| crystal | system | method | remark | mean linear lattice strain if the cell were freed [%] | lattice strain along c if the cell were freed [%] | lattice strain perpendicular to c if the cell were freed [%] | linear lattice strain per dopant density [Å³] | computed change in the band gap from the dopants' lattice strain alone [eV] |
|---|---|---|---|---|---|---|---|---|
| InGaZnO$_4$:Pb (R3m, 11.1% substitution on the In site, [Pb] = 1.4×10²¹ cm⁻³) | crystal with Ga and Zn in separate layers, periodic array of neutral dopants, at the undoped r2SCAN lattice | DFT-r2SCAN | not checked against measurements | 0.334 | 0.131 | 0.435 | 2.45 | -0.034 |